DFT results

Sn₃Ge₃N₈ (R3), Va_N⁰ defect (next to 3 Ge), supercell size: 28 atoms by RPBE (remark: doubtful) -> total spin magnetic moment of the cell 0.006 μ_B, highest spin moment of any atom 0.000 μ_B
Ge₂Si₅C (I4̄), Mg_Si defect (next to 4 Si), 1-in-20 replacement by DFT-PBE (remark: doubtful: the moment doesn't fit the electron count, so bands are partly filled on this k-mesh) -> total spin magnetic moment of the cell 0.664 μ_B, highest spin moment of any atom 0.030 μ_B